Calculated properties

Na₂SiTeO₆ (R3), Vac_Te⁰, 40-site supercell
functional: DFT-PBEsol
remark: doubtful: two programs disagree under PBEsol
M_tot per cell: 6 μ_B

WIr₂Rh (Amm2), Vac_Ir⁰ (site 3 of 3), 32-site supercell
functional: DFT-r2SCAN
DOS within ~0.4 eV of E_F: 0.592 states/eV per atom

LiBaGaP₂ (C2/m)
functional: DFT-PBEsol
lowest q = 0 optical phonon frequency ν_opt (minus sign if imaginary): 57.50 cm-1

Sr₂CuB₂O₆ (P2₁/c), Vac_O⁰ (site 2 of 3), 44-site supercell
functional: DFT-PBEsol
M_tot per cell: 2 μ_B
largest local magnetic moment (spin contribution): 0.571 μ_B

ordered Hg₀.₅Zn₀.₅O(11-20) (R-3m), 4.8 Å thick film
functional: DFT (LDA)
electron affinity: 4.7 eV

La₂FeCoO₆(11-20) (R-3), 10.9 Å thick film
functional: DFT-r2SCAN
surface energy γ: 1.2 J m-2

LaH₂Cl (R-3m), free-standing 2D crystal, 2-layer slab
functional: r²SCAN+D4
valence band maximum below the vacuum level: 6.5 eV

SrCa2YPt (P4/mmm), neutral Ca vacancy (site 2 of 2), 30-atom cell, from the pure elements
functional: DFT-PBEsol
remark: doubtful: it relaxed to a cell whose proportions differ from the given one's by over 8%
defect formation enthalpy ΔH_f: 1.3 eV

ordered Ga₀.₇₅Al₀.₂₅Se₀.₅S₀.₅ (P3m1), Ga_Al⁰, 32-atom simulation cell, with respect to the elemental phases
functional: r²SCAN+D3(BJ)
defect formation enthalpy ΔH_f: 0.5 eV

Co₅PdNi₆ (Cmmm)
functional: DFT-PBEsol
cell volume per atom: 11 Å³/atom

FrAuSe (Cmcm), (100) surface, 3.6 Å film
functional: sX-LDA
calculated E_g^dir: 1.764 eV

TlCoBiCl₆(11-20) (P312), 10.0 Å thick film
functional: DFT-PBEsol
electron affinity: 5.5 eV

BaSrZnP₂(110) (Cmc2₁), 8.2 Å thick film
functional: DFT-PBEsol
surface energy γ: 0.8 J m-2

ordered Hf₀.₅Ti₀.₅V₄Si₃ (C2), Va_V⁰, 32-site supercell
functional: DFT-r2SCAN
DOS within ~0.4 eV of E_F: 0.731 states/eV per atom

ordered Fe₃Ga₀.₂Al₀.₈ (P4/mmm)
functional: DFT-r2SCAN
a-axis lattice constant: 3.633 Å
unit-cell parameter c: 18.30 Å

Y₂OBr₂ (C2/m)
functional: DFT (LDA)
remark: doubtful: it includes the strain energy of another functional's geometry
formation energy: -2.6 eV/atom

Mn₂CoAl (P4mm)
functional: SevenNet-l3i5 (machine-learned potential)
remark: without LO-TO splitting
maximum zone-center phonon frequency (no LO-TO splitting): 349 cm-1

Fr₄Na₃AgS₄ (C2/m)
functional: DFT-r2SCAN
average electron effective mass: 0.32 m0

Mg₂CdN₂ (I4/mmm)
functional: DFT-PBEsol
bulk modulus B_0: 109 GPa

ordered GeS₀.₃₇₅Se₀.₁₂₅Te₀.₅ (P1)
functional: HISS
calculated largest energy gap near the Fermi level: 0.881 eV
calculated energy gap between occupied and unoccupied states: 0.881 eV

MnAl₂(010) (Fddd), 5.9 Å thick film
functional: DFT (LDA)
remark: doubtful: it includes the strain energy of another functional's geometry
surface energy γ: 2.5 J m-2

RuPS (P21/c), (100) surface, 16.0 Å film
functional: DFT-HSE06
electron affinity: 4.6 eV

TiNb₁₀(001) (C2/m), 6.2 Å thick film
functional: DFT-r2SCAN
average nearest-neighbor distance ⟨d_NN⟩: 2.649 Å
film thickness (nucleus to nucleus): 4.991 Å
minimum interatomic distance: 2.507 Å

La₂Rh₄GaSn₃ (P-4m2), Vac_Rh⁰ (site 2 of 3), 30-site supercell
functional: DFT-PBEsol
DOS within ~0.4 eV of E_F: 0.652 states/eV per atom

Y₂RuCo(110) (Fm-3m), 9.4 Å thick film
functional: DFT-HSE06
calculated E_gap: 0.0 eV

Sr₂RuZnO₆ (C2/m), Al_Zn, 1-in-4 replacement
functional: DFT (LDA)
DOS within ~0.4 eV of E_F: 0.432 states/eV per atom
spin polarization ratio near the Fermi energy: 32.77 %
M_tot per cell: 8.05 μ_B
largest local magnetic moment (spin contribution): 1.179 μ_B

Ru2IrO6, (0001) film, about 8 Å thick ({111} on the underlying cubic axes)
functional: PBEsol+DMFT
largest long-lived d-shell local moment in the paramagnetic state: 0.279 μ_B
maximum instantaneous local moment of a d shell: 1.366 μ_B
ratio of the quasiparticle effective mass to the band mass: 1.314

SrPd₂GaSi (P4/nmm), Sb_Si, 1-in-8 replacement
functional: DFT-r2SCAN
substitutional energy: -0.2 eV

BaIrO₃(11-20) (P6₃mc), 11.4 Å thick film
functional: HISS
remark: doubtful: it includes the strain energy of another functional's geometry
surface energy γ: 0.7 J m-2

Sc2TiZnN (P4/mmm), neutral Sc vacancy, 30-atom cell, from the pure elements
functional: r²SCAN+rVV10
defect formation enthalpy ΔH_f: 3.4 eV

TaNb₂Mo₃(010) (Amm2), 6.4 Å thick film
functional: r²SCAN+SOC
DOS within ~0.2 eV of E_F: 1.218 states/eV per atom

RbCl2F (Cm), (010) surface, 11.5 Å film
functional: DFT-PBEsol
electron affinity: 3.5 eV